First-principles data

compound, symmetry, case, theory, typical nearest-neighbour S–S separation [Å], typical distance d(S–Ti) to the closest Ti atom [Å], typical distance d(S–Si) to the closest Si atom [Å], typical nearest-neighbour Ti–Ti separation [Å], typical distance d(Ti–Si) to the closest Si atom [Å], typical nearest-neighbour Si–Si separation [Å]
TiSi2, Fddd, "randomly placed S atoms on Si sites, 11.9 per 100 lattice sites, or 18% of the Si sites", GGA-PBEsol, 2.92, 2.49, 2.49, 3.10, 2.54, 2.46